First-principles data

| formula | symmetry | system | functional | remark | thermopower S with 1e+18 carriers/cm³ at 900 K [uV/K] | thermopower S with 1e+19 carriers/cm³ at 900 K [uV/K] | thermopower S with 1e+20 carriers/cm³ at 900 K [uV/K] | thermopower S with 1e+21 carriers/cm³ at 900 K [uV/K] |
|---|---|---|---|---|---|---|---|---|
| SrCa2As2 | #164 | n-type carriers | HSE06 + SOC | - | -701 | -503 | -308 | -134 |
| t-CPPD (Ca2P2O7·2H2O) | - | p-type transport | r2SCAN + SOC | The holes are so heavy that they may hop rather than move in bands, which the calculation assumes | 825 | 626 | 428 | 228 |
| Cu3TaTe3Se | #160 | p-type transport | HSE06 + SOC | - | 557 | 362 | 193 | 102 |
| RbNdSe2 | R-3m | holes | HSE06 | - | 702 | 504 | 310 | 147 |